Computed values

Crystal	System	Method	Remark	Surface stress along the cell's 5.21 Å edge (positive if tensile) [N/m]	Surface stress perpendicular to the cell's 5.21 Å edge (positive if tensile) [N/m]	Magnitude of the shear surface stress along the cell's 5.21 Å edge [N/m]
a free-standing (-101) film of 8 cation layers cut from monoclinic (P21/c) Hf0.5Zr0.5O2	Hf and Zr in alternate planes, with 1 × (O replaced by NH) on each face per 35 Å² cell	r2SCAN+rVV10	not checked against measurements	-1.88	4.44	0.01